a-In–Ga–Zn–O with cation ratio In:Ga:Zn = 3:2:1, Ga atom (bonded to 4 O; 2.84 Å from the defect) at an O vacancy holding one H (charge -1; as H on metal; the missing O was bonded to 1 In, 1 Ga and 1 Zn; nearest metals In at 1.9 Å, Ga at 2.0 Å, Zn at 2.4 Å, In at 2.5 Å and Ga at 3.0 Å) by DFT (r2SCAN) (remark: such values missed their lab check; a learned potential made the glass; it may ionize in a larger cell; metals trap two of the electrons, and in HSE06 such forms are almost never as stable as charge +1; includes a lasting rearrangement of the glass; the sign means little, as η is near 1) -> ⁷¹Ga quadrupole coupling constant (C_Q) -15.7 MHz, electric field gradient asymmetry parameter 0.96
reaction Cl2 + SiH(SiH3)3 → HCl + SiCl(SiH3)3 in aqueous solution, purely implicit solvation in pure water, undissociated molecules at 1 M by LC-ωPBE-D3(BJ)/SMD//B3LYP-D4 (remark: checked against only a few measurements) -> ΔG_rxn at 25 °C -275.2 kJ/mol